First-principles data

Sn₂Co₂CuAg₃ [P4̄m2, no. 115] by PET-OMat-S (machine-learned potential) (remark: without LO-TO splitting) -> maximum zone-center phonon frequency (no LO-TO splitting) 190 cm-1
ordered ZnS₀.₅Se₀.₅ [P4̄m2, no. 115] by PBEsol -> harmonic mean of the directional hole effective masses 0.267 m₀
MgSnN2 [P3m1], on the lattice of MgGeN2 by PBE -> lowest q = 0 optical phonon frequency ν_opt (minus sign if imaginary) 92.48 cm-1
MoW₂Si₆ [C222, no. 21], (001) in-plane biaxial strain of +3%, no out-of-plane cell relaxation by PET-OMAD-S (machine-learned potential) -> elastic strain energy 32.80 meV per atom, ⟨σ∥⟩ (tension positive) 12.20 GPa
PbYPI₂ [P6̄m2, no. 187], under 2 GPa by PET-OMAD-S+D3(BJ) (machine-learned potential) -> lowest q = 0 optical phonon frequency ν_opt (minus sign if imaginary) -148.6 cm-1
Al4Sb3N [P-43m] by PET-OMat-S (machine-learned potential) (remark: without LO-TO splitting) -> maximum zone-center phonon frequency (no LO-TO splitting) 452 cm-1
ordered Sn₀.₅Si₀.₁₂₅Ge₀.₃₇₅ [P3m1, no. 156], (0001)-plane biaxial strain: +3% by GFN1-xTB (tight binding) -> mean atomic volume 29.2 A^3/atom
HfPbO₂S [P4/mmm, no. 123], under 7.5 GPa by HSE06@PBE -> calculated minimum direct band gap 1.862 eV